* MgZn3O4 (P3m1), (0001) in-plane biaxial strain of -3.6%: GGA-PBEsol (remark: doubtful: the differences between the cells may be largely numerical noise or rounding) conduction-band effective mass 0.20 m_e
* SnSiO4 (C2): RPBE conduction-band effective mass 0.65 m_e
* InAl3P2As2 (Pm): DFT-LDA conduction-band effective mass 0.33 m_e
* TiSiC2 (P3m1), (0001) in-plane biaxial strain of -1%: r²SCAN (remark: doubtful) conduction-band effective mass 0.96 m_e
* La5LuO9 (P3m1): GGA-PBE conduction-band effective mass 2.06 m_e
* Ga5AlN6 (Cm), -3.6% uniaxial deformation along [010], cell otherwise fixed: revPBE+D3(BJ) conduction-band effective mass 0.21 m_e
* WMoS4 (Pm), (001) in-plane biaxial strain of +0.75%: PBE+D3(BJ) (remark: doubtful) conduction-band effective mass 0.64 m_e
* WMo3S7Te (P3m1): GFN1-xTB (tight binding) conduction-band effective mass 0.85 m_e
* InGaScAlO6 (R3), +3% [0001] uniaxial strain: GGA-PBE conduction-band effective mass 0.33 m_e
* Mo2S3Se (P-3m1), applied [1-100]–[11-20] shear of +1.5%: PBE+D3(BJ) (remark: doubtful) conduction-band effective mass 0.70 m_e
* orthorhombic CrVO4, -1.5% uniaxial deformation along [001], cell otherwise fixed: GGA-PBE (remark: doubtful) conduction-band effective mass 2.00 m_e
* HfSiC2 (P63mc), +0.8% biaxial strain in the (0001) plane: optB88-vdW conduction-band effective mass 0.33 m_e
* In3AlO6 (R3), -1.6% biaxial strain in the (0001) plane: DFT-LDA conduction-band effective mass 0.20 m_e
* monoclinic AlNbO4 (C2/m): DFT-LDA (remark: doubtful) conduction-band effective mass 1.23 m_e
* Mg3CdO4 (Pm-3m), (001) in-plane biaxial strain of +1%: GGA-PBEsol conduction-band effective mass 0.25 m_e
* BaSrF2Cl2 (Imma), +1% uniaxial strain along [010]: GGA-PBE conduction-band effective mass 0.59 m_e
* SnSiSe4 (I-4): GLLB-SC (remark: doubtful) conduction-band effective mass 0.86 m_e
* K5F3Cl2 (R-3m), pressure: 3 GPa: DFT-LDA conduction-band effective mass 0.51 m_e
* LiPSe2 (Cc): PBE+D3 (remark: doubtful) conduction-band effective mass 0.39 m_e
* Pb3Se2Te (Immm), -2.4% [010] uniaxial strain: GLLB-SC (remark: doubtful) conduction-band effective mass 0.16 m_e
* Pb2TiSnO6 (I4mm), (001) in-plane biaxial strain of +0.8%: DFT-LDA conduction-band effective mass 0.30 m_e
* Cd3BeS2Se2 (P3m1): RPBE conduction-band effective mass 0.14 m_e
* TiSi2O6 (C2): GGA-PBE (remark: doubtful) conduction-band effective mass 5.09 m_e
* Ge2SSe, 2D sheet: GGA-PBE (remark: doubtful) conduction-band effective mass 0.20 m_e
* GaAl3P3As (Cm), (001) in-plane biaxial strain of -1%: GGA-PBE conduction-band effective mass 0.34 m_e
* BaZrO3 (I4/mcm): r²SCAN conduction-band effective mass 0.52 m_e
* 21R-SiC: GFN1-xTB (tight binding) conduction-band effective mass 0.59 m_e [experiment: SiC (phase not stated): electron mass 0.6 m_e (mean value)]
* defect chalcopyrite HgGa2Se4 (I-4), (110) in-plane biaxial strain of -1%: GLLB-SC conduction-band effective mass 0.14 m_e
* Li4LaNbN4 (P2/m): GGA-PBEsol conduction-band effective mass 0.51 m_e
* Tl3AsSe2S (Cm), +1.6% [001] uniaxial strain: r²SCAN conduction-band effective mass 0.39 m_e
* ScInN2 (I41/amd): GGA-PBEsol conduction-band effective mass 0.21 m_e
* CaPbZrTiO6 (Pmm2): GGA-PBE (remark: doubtful) conduction-band effective mass 0.82 m_e